formula  space group  system  method  result
rhombohedral Y6SbO12  R-3, no. 148  -  r²SCAN  formation energy per atom -3.38 eV atom⁻¹
trigonal Ca4Ta2O9  P-3c1, no. 165  -  r2SCANh  net spin moment 0.00 Bohr magnetons per atom
hexagonal YRu3B2  P6/mmm, no. 191  -  r2SCAN, with independent particles  imaginary refractive index k of the film at 365 nm 2.54; film n at 365 nm 2.86
hexagonal Y3Zr2Sb3  P63/mcm, no. 193  -  the bands' velocities (r2SCAN, with PBEsol's spin-orbit correction)  plasma frequency ωp (r²SCAN, with any spin-orbit correction) 3.01 eV
orthorhombic Ta4SiC2  Cmcm, no. 63  -  the Boltzmann equation for a metal (on r2SCAN's electron-phonon coupling, with PBEsol's spin-orbit correction)  electronic mean free path ℓ at T = 300 K from r²SCAN, with any spin–orbit coupling correction included 4.2 nm; phonon-limited electrical resistivity at 300 K (r2SCAN, including any spin-orbit correction) 66.14 micro-ohm cm; r2SCAN resistivity of a square wire of width 8 nm at 300 K, including any spin-orbit correction 77.0 micro-ohm cm; electron transport relaxation time τtr at 300 K (Drude model, r2SCAN, incl. any SOC correction) 10.0 fs; electrical resistivity anisotropy ratio (max/min) 1.52; lowest principal resistivity ρ_min at 300 K (phonon scattering only) 53.07 micro-ohm cm
monoclinic Cd2UO5  C2/c, no. 15  -  r²SCAN  V/N 14.6 Å³/atom
rhombohedral V5Ga2C3  R-3m, no. 166  -  G0W0 from r2SCAN  excited-electron lifetime at 2 eV from one-shot GW 3.2 fs; G0W0 electron inelastic scattering length at 2 eV 0.59 nm; G0W0 electron inelastic scattering length at 5 eV 0.5 nm; hot-hole lifetime at 2 eV (G0W0) 6.5 fs; hole IMFP at 2 eV (G0W0) 1.7 nm
orthorhombic Ca5In2Sb6  Pbam, no. 55  -  G0W0 from r2SCAN (with r2SCAN's spin-orbit coupling added)  minimum vertical band gap from one-shot GW with spin-orbit coupling 0.73 eV; computed Eg,dir − Eg (G0W0+SOC) 0.00 eV
B2 ScAl  Pm-3m  (211) surface  r²SCAN  surface energy per unit area 1.50 J/m²
SiTeS  P-1  -  HSE06  computed energy band gap 2.46 eV
monoclinic MgInF5  C2/c, no. 15  -  r²SCAN  V/N 14.3 Å³/atom
Cu2In2SeS3  C2  -  r²SCAN  formation energy per atom -0.62 eV atom⁻¹
cubic Fe7Pt  Im-3m, no. 229  (100) surface  r²SCAN  surface energy per unit area 2.48 J/m²
ZrNb2N2  R-3m  -  r²SCAN  spin polarization of the current (negative for minority spin) 0.00 %; ωp,min over all directions 5.16 eV; intraband plasma frequency maximised over crystal directions 5.39 eV; ρ × λ 11.0 10⁻¹⁶ Ω m²; ρλ along the best axis 10.9 10⁻¹⁶ Ω m²; highest ρλ among the transport axes 11.2 10⁻¹⁶ Ω m²
Ruddlesden-Popper Sr4Fe3O10  -  (001) surface  r²SCAN  WF 2.81 eV
CaAuP  P63/mmc  wavelength: 633, thickness: 10  PBEsol  lowest principal plasma energy 1.03 eV; intermediate-to-maximum principal plasma frequency ratio 1; R(633 nm) 50 %; localised surface plasmon Q factor (−ε1/ε2) for 633 nm light 0.00; L* 74; CIE a* 2